Calculations on electrons in Cu3NbSe2S2 (space group Cmm2) with HSE06+SOC yield a thermopower S with 1e+18 carriers/cm³ at 900 K of -740 uV/K, a thermopower S with 1e+19 carriers/cm³ at 900 K of -542 uV/K, a thermopower S with 1e+20 carriers/cm³ at 900 K of -344 uV/K and a thermopower S with 1e+21 carriers/cm³ at 900 K of -154 uV/K.

Calculations on hole carriers in Ca2TiO4 (space group Pnma) with HSE06+SOC yield a thermopower S with 1e+18 carriers/cm³ at room temperature of 688 uV/K, a thermopower S with 1e+19 carriers/cm³ at room temperature of 489 uV/K, a thermopower S with 1e+20 carriers/cm³ at room temperature of 291 uV/K and a thermopower S with 1e+21 carriers/cm³ at room temperature of 100 uV/K.

With r2SCAN+U, we obtain for MgFe2F6 (space group Pnnm) (remark: has imaginary modes) a most imaginary phonon frequency of -208 cm-1, a largest phonon frequency in the Brillouin zone of 556 cm-1 and a highest LO phonon frequency at Γ of 556 cm-1.

Calculations on MgHg2Te3 (space group Cc) with r2SCAN+rVV10 and r2SCAN (remark: signs depend on the cell's orientation) yield a piezoelectric charge coefficient d31 of 1.2 pC/N, a piezoelectric charge coefficient d32 of 1.5 pC/N, a piezoelectric charge coefficient d33 of -2.9 pC/N and a piezoelectric charge coefficient d35 of 1.0 pC/N.

Calculations on MnSeO4 (space group Cmcm) with r2SCAN+U yield a mean Mn on-site force constant of 127 N/m, a mean Se on-site force constant of 927 N/m and a mean O on-site force constant of 256 N/m.

Calculations on MnSbO4 (space group Cmmm) with r2SCAN+U yield a largest phonon frequency in the Brillouin zone of 781 cm-1, a highest LO phonon frequency at Γ of 775 cm-1, a ⟨ω_ph⟩ of 400 cm-1, a Debye temperature from the first moment of the phonon density of states of 767 K, a largest phonon band gap of 0 cm-1 and a phonon zero-point energy E_ZP of 74.4 meV per atom.

Calculations on CuPtWO6 (space group Pc) with DFT-r2SCAN yield a specific isochoric heat capacity c_v at T = 298 K of 0.309 J/g·K.

Calculations on Zr5Sb3S (space group P63/mcm) (evaluated at temperature T = 600 K) with DFT-r2SCAN yield a frequency below which phonons contribute 50% of κ_L of 67 cm-1 and a frequency below which phonons contribute 90% of κ_L of 167 cm-1.

Calculations on Sb2TeSe2 (space group R-3m) with r2SCAN+rVV10 and r2SCAN yield an average ion-clamped dielectric constant of 27.07.

With r2SCAN+U, we obtain for Cs2V4O9 (space group P42/m) (evaluated at temperature T = 600 K) a 3rd-order/2nd-order force ratio in percent for thermal displacements with classical statistics of 23, a percent of heat-carrying phonon scattering due to four-phonon processes of 24 and an off-diagonal contribution to lattice thermal conductivity in percent of 40.

With r2SCAN+U, we obtain for ZnFeIrO6 (space group P-31c) a F_vib(50 K) of 67 meV per atom, a F_vib(100 K) of 65 meV per atom, a F_vib(200 K) of 57 meV per atom, a F_vib(298 K) of 41 meV per atom, a F_vib(600 K) of -44 meV per atom and a F_vib(1000 K) of -212 meV per atom.

With r2SCAN+SOC, we obtain for electron carriers in Ba2MgAsP (space group Cmc21) a thermopower S with 1e+18 carriers/cm³ at room temperature of -414 uV/K, a thermopower S with 1e+19 carriers/cm³ at room temperature of -223 uV/K, a thermopower S with 1e+20 carriers/cm³ at room temperature of -75 uV/K and a thermopower S with 1e+21 carriers/cm³ at room temperature of -35 uV/K.

With HSE06+SOC, we obtain for electron carriers in CuIn2PSe2 (space group I-4m2) a thermopower S with 1e+18 carriers/cm³ at 600 K of -276 uV/K and a thermopower S with 1e+19 carriers/cm³ at 600 K of -115 uV/K.

With DFT-r2SCAN, we obtain for In2TiO5 (space group Pnma) an α_e of 1.25, a binding energy of the electron polaron of 92 meV, a conduction-band polaron mass of 0.40 mₑ and an effective LO phonon energy ħω_LO of 72 meV.

Calculations on the inner-shell 3d5/2 electrons of Nb atoms in Sr2Nb2O7 (space group Cmcm) with DFT-HSE06 yield a binding energy relative to the valence band maximum of 203.19 eV.

Calculations on electron carriers in CsYCdSe3 (space group Cmcm) with r2SCAN+SOC yield a maximum power factor divided by relaxation time at room temperature of 9.6 ×10¹⁰ W/(m K² s), a maximum power factor divided by relaxation time at 600 K of 26 ×10¹⁰ W/(m K² s) and a maximum power factor divided by relaxation time at 900 K of 41 ×10¹⁰ W/(m K² s).

With r2SCAN+SOC, we obtain for hole carriers in huntite-type YGa3(BO3)4 (remark: The holes are so heavy that they may hop rather than move in bands, which the calculation assumes) a thermopower S with 1e+18 carriers/cm³ at 600 K of 790 uV/K, a thermopower S with 1e+19 carriers/cm³ at 600 K of 591 uV/K, a thermopower S with 1e+20 carriers/cm³ at 600 K of 392 uV/K and a thermopower S with 1e+21 carriers/cm³ at 600 K of 189 uV/K.

Calculations on CsMgBr3 (space group P63/mmc) with r2SCAN+rVV10 yield a Cs c-axis RMS displacement at 298 K of 0.210 Å, a √⟨u_⊥c²⟩ of Cs at 298 K of 0.163 Å, a Mg c-axis RMS displacement at 298 K of 0.133 Å, a √⟨u_⊥c²⟩ of Mg at 298 K of 0.144 Å, a Br c-axis RMS displacement at 298 K of 0.154 Å and a √⟨u_⊥c²⟩ of Br at 298 K of 0.145 Å.

Calculations on SrTcO3 (space group Pnma) with r2SCAN and HSE06 yield an electronic part of the relative permittivity (ε_el) of 6.10, an ionic contribution to the dielectric constant of 16.0, a refractive index of 2.47, a refractive index anisotropy (Δn) of 0.009, a normal-incidence reflectance below the band gap of 0.180 and a high-frequency polarizability α_∞ of 9.30 Å³ per formula unit.

With DFT-r2SCAN, we obtain for α-NaAlO2 (space group R-3m) (at 300 K) a median phonon group velocity (heat-carrying modes, κ_max direction) of 3.5 km/s and a median heat-carrier lifetime in the most thermally conductive direction of 2.8 ps.

With DFT-r2SCAN, we obtain for CrAsTe (space group Pca21) a Cr a-axis RMS displacement at 298 K of 0.075 Å, a b-axis RMS displacement of Cr at 298 K of 0.076 Å, a Cr c-axis RMS displacement at 298 K of 0.075 Å, an As a-axis RMS displacement at 298 K of 0.079 Å, a b-axis RMS displacement of As at 298 K of 0.078 Å and an As c-axis RMS displacement at 298 K of 0.078 Å.

Calculations on nalipoite (NaLi2PO4) (evaluated at temperature T = 600 K) with DFT-r2SCAN yield a frequency below which phonons contribute 50% of κ_L of 74 cm-1 and a frequency below which phonons contribute 90% of κ_L of 270 cm-1.

With DFT-r2SCAN, we obtain for Ba3GaAlGe2 (space group Imm2) a ħΩ_p of 2.1 eV, an rms Fermi velocity √⟨v_F²⟩ of 0.39 ×10⁶ m/s, an ω_log of 11 meV, a coupling-weighted RMS phonon energy of 14 meV, an Eliashberg function moment 2∫ω α²F(ω) dω of 71 meV² and a phonon energy at 50% of the integrated e-ph coupling strength λ of 11 meV.

Calculations on electrons in ZnInGaSe2S2 (space group P1) with HSE06+SOC yield a thermopower S with 1e+18 carriers/cm³ at room temperature of -291 uV/K, a thermopower S with 1e+19 carriers/cm³ at room temperature of -119 uV/K and a thermopower S with 1e+20 carriers/cm³ at room temperature of -31 uV/K.